| Compound | Symmetry | Case | Functional | Remark | γ_surf [J m⁻²] |
|---|---|---|---|---|---|
| Cu4Co | C2/m, No. 12 | (100) slab, 3.6 Å film | MEAM (force field) | - | 1.45 |
| distrontium copper trioxide | Immm, No. 71 | (010) slab, 7.8 Å film | PET-OMat-S (machine-learned potential) | - | 0.90 |
| ordered Ta0.75Nb0.25C | P4/mmm, No. 123 | (110) slab, 6.7 Å film | PBE | - | 1.54 |
| SnTi3 | Cmcm, No. 63 | (001) slab, 9.5 Å film | MACE-MPA-0 (machine-learned potential) | - | 1.47 |
| chalcopyrite copper indium disulfide | I-42d, No. 122 | (110) slab, 7.9 Å film | PBE | - | 0.40 |
| ZrTi2N3 | P-3m1 | (10-10) surface, 5.3 Å film | PBE | doubtful: it includes the strain energy of another functional's geometry | 2.68 |
| YLa3 | P63/mmc, No. 194 | (0001) slab, 9.0 Å film | PBE | - | 0.81 |
| Ni2FeMn | I-4m2, No. 119 | (100) slab, 5.3 Å film | PBE | - | 2.08 |
| ordered RbBr0.5I0.5 | P4/mmm, No. 123 | (110) slab, 10.6 Å film | PBEsol | - | 0.09 |
| TiCuO2 | R-3m, No. 166 | (11-20) slab, 4.4 Å film | SevenNet-l3i5 (machine-learned potential) | - | 1.03 |
| Si2CGe | R3m, No. 160 | (11-20) slab, 6.8 Å film | PBEsol | doubtful: it includes the strain energy of another functional's geometry | 0.75 |
| ScCu | Cmcm, No. 63 | (010) slab, 14.8 Å film | PET-OMAD-S (machine-learned potential) | - | 1.10 |
| thallous iodide | Fm-3m, No. 225 | (001) slab, 10.7 Å film | SCAN | doubtful: it includes the strain energy of another functional's geometry | 0.10 |
| MoZrTe8 | P422, No. 89 | (100) slab, 12.9 Å film | PBEsol | - | 0.24 |
| FeB-type YPt | Pnma | (001) surface, 11.0 Å film | PBEsol | - | 1.54 |
| ordered InAs0.5Sb0.5 | R3m, No. 160 | (11-20) slab, 6.7 Å film | PBEsol | - | 0.48 |